Computed values

NbW2S5Te [No. 8], two-dimensional (2D) nanosheet, layer number N = 1; r2SCAN+D3(BJ); mean nearest-neighbour (NN) spacing 2.446 Å; height difference Δz between the highest and lowest atoms 3.538 Å; cell parameter a 3.300 Å; lattice parameter b 17.07 Å
NbAlC [No. 129], neutral vacant carbon site (Vac_C), 48 atoms per supercell; HSE06; DOS near E_F (about ±0.4 eV) 0.380 states/eV per atom
Sn3Ge11Si2 [No. 156], neutral vacant germanium site (Vac_Ge) (site 6 of 11), 48 atoms per supercell; r²SCAN; mean radial displacement of the defect's first coordination shell (positive outward) -0.516 Å; maximum host-atom displacement Δr_max 2.106 Å
FePt4 [I4/m]; HISS (remark: doubtful: the cells may be in different spin or electronic states, so their differences needn't come from the stated change); DOS near E_F (about ±0.2 eV) 0.393 states/eV per atom; spin polarization ratio near the Fermi energy -29.10 %; largest on-site spin moment 3.590 Bohr magnetons
CaPb3Ge2O8 [No. 5]; PBEsol (remark: doubtful); harmonic mean of the directional hole effective masses 1.233 mₑ
Zr8Ga2BC [P422]; HSE06; calculated bandgap 0.00 eV
(10-10)-oriented La2RuIr3 surface [No. 194], 4.7 Å thick film; HSE06 (remark: doubtful: it includes the strain energy of another functional's geometry); surface energy σ 1.60 J/m2
SrMgPtGa2 [No. 44]; PBEsol; E_f -0.62 eV/atom
Sb2S3 [No. 2], two-dimensional (2D) nanosheet, thickness of 2 layers; PET-OMat-S+D3(BJ) (machine-learned potential); energy of cleavage 0.43 J/m2
CuHg2GaTe4 [No. 121], nickel on the copper site (Ni_Cu), 1 of 4 replaced; r²SCAN; total spin magnetic moment of the cell 1.074 Bohr magnetons; largest on-site spin moment 0.834 Bohr magnetons
Cd2Zn4S3Te3 [No. 156], neutral vacant sulfur site (Vac_S) (next to 1 Cd and 3 Zn), vs. pure elements, 48 atoms/cell; r²SCAN; E_form 3.17 eV
Ni2Cu [C2/c]; PBEsol+DMFT; largest screened d-shell local moment in the paramagnetic phase 0.308 Bohr magnetons; maximum instantaneous local moment of a d shell 1.016 Bohr magnetons; quasiparticle mass enhancement 2.259